According to r2SCAN+rVV10, one triplet O2 molecule in non-crystalline HfSiO$_4$ (remark: not checked against measurements; a learned potential made the glass; the search can miss sites where the gas takes an electron or reacts) has a solution energy at the most stable site (relative to the free gas, negative if bound, median of 5 cells) of -0.35 eV and an energy of solution from the free gas into the most stable site, zero-point energy included (negative if bound, median of 5 simulation cells) of -0.33 eV.
According to r2SCAN on r2SCAN+rVV10 geometries, one He atom in amorphous InGaZnO4 (remark: not checked against measurements; a learned potential made the glass) has a solution energy at the most stable site (relative to the free gas, negative if bound, median of 5 cells) of 0.32 eV.
At the rev-vdW-DF2 on r2SCAN+rVV10 geometries level, one triplet O2 molecule in SiO$_2$ (amorphous, low density) (remark: not checked against measurements; the glass is a bond-switching model; the search can miss sites where the gas takes an electron or reacts) shows a solution energy at the most stable site (relative to the free gas, negative if bound, median of 5 cells) of -0.22 eV.
According to r2SCAN+rVV10, one H2O molecule in OSG (SiCOH) with one methyl group per three Si atoms (modeled as Si$_{30}$C$_{10}$O$_{55}$H$_{30}$) (remark: not checked against measurements; the glass is a bond-switching model) has a solution energy at the most stable site (relative to the free gas, negative if bound, median of 5 cells) of -0.51 eV and an energy of solution from the free gas into the most stable site, zero-point energy included (negative if bound, median of 5 simulation cells) of -0.43 eV.
At the r2SCAN+rVV10 level, one HCl molecule in amorphous fluorinated silicon oxide (SiOF) with 7 at.% fluorine (simulation cell Si$_{36}$F$_8$O$_{68}$) (remark: not checked against measurements; the glass is a bond-switching model) shows a solution energy at the most stable site (relative to the free gas, negative if bound, median of 5 cells) of -0.42 eV and an energy of solution from the free gas into the most stable site, zero-point energy included (negative if bound, median of 5 simulation cells) of -0.39 eV.
According to r2SCAN+rVV10, one Kr atom in organosilicate glass (SiCOH) with CH3/Si = 2/3 (Si$_{27}$C$_{18}$O$_{45}$H$_{54}$ model) (remark: not checked against measurements; the glass is a bond-switching model) has a solution energy at the most stable site (relative to the free gas, negative if bound, median of 5 cells) of -0.24 eV and an energy of solution from the free gas into the most stable site, zero-point energy included (negative if bound, median of 5 simulation cells) of -0.23 eV.
According to PBE0-D3(BJ) on r2SCAN+rVV10 geometries, one HF molecule in amorphous silicon oxycarbide with 9% C and no H (modelled as Si42C10O64) (remark: not checked against measurements; the glass is a bond-switching model; for the intact gas, which may also react with the glass) has a solution energy at the most stable site (relative to the free gas, negative if bound, median of 5 cells) of -0.44 eV.
According to rev-vdW-DF2 on r2SCAN+rVV10 geometries, one H2O molecule in non-crystalline Ta$_2$O$_5$ (remark: not checked against measurements; a learned potential made the glass; for the intact gas, which may also react with the glass) has a solution energy at the most stable site (relative to the free gas, negative if bound, median of 5 cells) of -0.97 eV.
According to r2SCAN on r2SCAN+rVV10 geometries, one HF molecule in amorphous sp²-bonded BN (remark: not checked against measurements; the glass is a bond-switching model; for the intact gas, which may also react with the glass) has a solution energy at the most stable site (relative to the free gas, negative if bound, median of 5 cells) of -0.48 eV.
According to r2SCAN on r2SCAN+rVV10 geometries, one HF molecule in SiO$_2$ (amorphous, Si:OH = 6:1, model formula Si$_{36}$O$_{75}$H$_6$) (remark: not checked against measurements; the glass is a bond-switching model) has a solution energy at the most stable site (relative to the free gas, negative if bound, median of 5 cells) of -0.59 eV.
According to PBE0-D3(BJ) on r2SCAN+rVV10 geometries, one HCl molecule in hydrogenated amorphous silicon carbide (a-SiC:H, 42 at.% H, Si$_{40}$C$_{44}$H$_{60}$ cell) (remark: not checked against measurements; the glass is a bond-switching model; for the intact gas, which may also react with the glass) has a solution energy at the most stable site (relative to the free gas, negative if bound, median of 5 cells) of -0.25 eV.
At the rev-vdW-DF2 on r2SCAN+rVV10 geometries level, one CO2 molecule in non-crystalline Si$_4$O$_5$N$_2$ (remark: not checked against measurements; a learned potential made the glass; for the intact gas, which may also react with the glass) shows a solution energy at the most stable site (relative to the free gas, negative if bound, median of 5 cells) of -0.27 eV.
According to r2SCAN on r2SCAN+rVV10 geometries, one He atom in amorphous HfAl2O5 (remark: not checked against measurements; a learned potential made the glass) has a solution energy at the most stable site (relative to the free gas, negative if bound, median of 5 cells) of 0.33 eV.
At the r2SCAN on r2SCAN+rVV10 geometries level, one HF molecule in amorphous SiOCN with 11% H (modelled as Si40O40N18C10H14) (remark: not checked against measurements; the glass is a bond-switching model; for the intact gas, which may also react with the glass) shows a solution energy at the most stable site (relative to the free gas, negative if bound, median of 5 cells) of -0.62 eV.
According to r2SCAN on r2SCAN+rVV10 geometries, one N2 molecule in non-crystalline Si$_2$N$_2$O (remark: not checked against measurements; a learned potential made the glass; for the intact gas, which may also react with the glass) has a solution energy at the most stable site (relative to the free gas, negative if bound, median of 5 cells) of 0.59 eV.
According to rev-vdW-DF2 on r2SCAN+rVV10 geometries, one Kr atom in non-crystalline AlN (remark: not checked against measurements; a learned potential made the glass) has a solution energy at the most stable site (relative to the free gas, negative if bound, median of 5 cells) of 3.96 eV.
According to rev-vdW-DF2 on r2SCAN+rVV10 geometries, one He atom in non-crystalline Zr$_2$Al$_2$O$_7$ (remark: not checked against measurements; a learned potential made the glass) has a solution energy at the most stable site (relative to the free gas, negative if bound, median of 5 cells) of 0.25 eV.
At the r2SCAN+rVV10 level, one H2 molecule in non-crystalline TiO$_2$ (remark: not checked against measurements; a learned potential made the glass) shows a solution energy at the most stable site (relative to the free gas, negative if bound, median of 5 cells) of 0.12 eV and an energy of solution from the free gas into the most stable site, zero-point energy included (negative if bound, median of 5 simulation cells) of 0.25 eV.
According to rev-vdW-DF2 on r2SCAN+rVV10 geometries, one CO molecule in amorphous C$_{96}$H$_{54}$ (a-C:H, [H] = 36 at.%) (remark: not checked against measurements; the glass is a bond-switching model; for the intact gas, which may also react with the glass) has a solution energy at the most stable site (relative to the free gas, negative if bound, median of 5 cells) of -0.31 eV.
At the rev-vdW-DF2 on r2SCAN+rVV10 geometries level, one Ar atom in amorphous Si$_{36}$N$_{22}$C$_{28}$H$_{54}$ (SiCN:H, [H] = 39 at.%) (remark: not checked against measurements; the glass is a bond-switching model) shows a solution energy at the most stable site (relative to the free gas, negative if bound, median of 5 cells) of -0.21 eV.
At the rev-vdW-DF2 on r2SCAN+rVV10 geometries level, one Xe atom in methylated silica glass (SiCOH) with equal numbers of methyl groups and Si atoms (simulation cell Si$_{22}$C$_{22}$O$_{33}$H$_{66}$) (remark: not checked against measurements; the glass is a bond-switching model) shows a solution energy at the most stable site (relative to the free gas, negative if bound, median of 5 cells) of -0.10 eV.
At the r2SCAN+rVV10 level, one NH3 molecule in hydrogenated amorphous Si network (H$_{12}$Si$_{108}$) in which 10% of the atoms are H (remark: not checked against measurements; a learned potential made the glass; in some cells counted from a lower form of the glass) shows a solution energy at the most stable site (relative to the free gas, negative if bound, median of 5 cells) of -1.16 eV and an energy of solution from the free gas into the most stable site, zero-point energy included (negative if bound, median of 5 simulation cells) of -1.04 eV.
According to PBE0-D3(BJ) on r2SCAN+rVV10 geometries, one Cl2 molecule in BPSG with an atomic ratio B:P:Si = 3:2:14 (modeled as Si$_{28}$B$_6$P$_4$O$_{75}$) (remark: not checked against measurements; the glass is a bond-switching model) has a solution energy at the most stable site (relative to the free gas, negative if bound, median of 5 cells) of -0.38 eV.
According to r2SCAN+rVV10, one HF molecule in organosilicate glass (SiCOH) with CH2 as a quarter of its bridges (modelled as Si32C16O48H32) (remark: not checked against measurements; the glass is a bond-switching model) has a solution energy at the most stable site (relative to the free gas, negative if bound, median of 5 cells) of -0.59 eV and an energy of solution from the free gas into the most stable site, zero-point energy included (negative if bound, median of 5 simulation cells) of -0.51 eV.
At the r2SCAN+rVV10 level, one Ar atom in amorphous GeS2 (remark: not checked against measurements; a learned potential made the glass) shows a solution energy at the most stable site (relative to the free gas, negative if bound, median of 5 cells) of -0.19 eV and an energy of solution from the free gas into the most stable site, zero-point energy included (negative if bound, median of 5 simulation cells) of -0.18 eV.
At the PBE0-D3(BJ) on r2SCAN+rVV10 geometries level, one H2 molecule in amorphous Si$_{44}$O$_{66}$ cell representing SiOₓ at x = 1.5 (remark: not checked against measurements; the glass is a bond-switching model) shows a solution energy at the most stable site (relative to the free gas, negative if bound, median of 5 cells) of -0.16 eV.
At the rev-vdW-DF2 on r2SCAN+rVV10 geometries level, one Xe atom in PSG with a cation fraction P/(P + Si) of 1/9 (model Si$_{32}$P$_4$O$_{74}$) (remark: not checked against measurements; the glass is a bond-switching model; in some cells counted from a lower form of the glass) shows a solution energy at the most stable site (relative to the free gas, negative if bound, median of 5 cells) of -0.11 eV.
According to rev-vdW-DF2 on r2SCAN+rVV10 geometries, one He atom in amorphous HfO2 (remark: not checked against measurements; a learned potential made the glass) has a solution energy at the most stable site (relative to the free gas, negative if bound, median of 5 cells) of 0.27 eV.
At the r2SCAN on r2SCAN+rVV10 geometries level, one Ar atom in borosilicate glass with an atomic ratio B:Si = 4:15 (modeled as Si$_{30}$B$_8$O$_{72}$) (remark: not checked against measurements; the glass is a bond-switching model) shows a solution energy at the most stable site (relative to the free gas, negative if bound, median of 5 cells) of -0.08 eV.
According to r2SCAN+rVV10, one He atom in non-crystalline Al$_3$O$_3$N (remark: not checked against measurements; a learned potential made the glass) has a solution energy at the most stable site (relative to the free gas, negative if bound, median of 5 cells) of 0.34 eV and an energy of solution from the free gas into the most stable site, zero-point energy included (negative if bound, median of 5 simulation cells) of 0.39 eV.
According to r2SCAN+rVV10, one Ne atom in amorphous Nb2O5 (remark: not checked against measurements; a learned potential made the glass) has a solution energy at the most stable site (relative to the free gas, negative if bound, median of 5 cells) of -0.15 eV and an energy of solution from the free gas into the most stable site, zero-point energy included (negative if bound, median of 5 simulation cells) of -0.14 eV.
At the r2SCAN+rVV10 level, one CO molecule in a-SiBCN containing 8 at.% H (Si$_{28}$B$_{24}$N$_{54}$C$_8$H$_{10}$ cell) (remark: not checked against measurements; the glass is a bond-switching model; for the intact gas, which may also react with the glass; in some cells counted from a lower form of the glass) shows a solution energy at the most stable site (relative to the free gas, negative if bound, median of 5 cells) of -0.43 eV and an energy of solution from the free gas into the most stable site, zero-point energy included (negative if bound, median of 5 simulation cells) of -0.41 eV.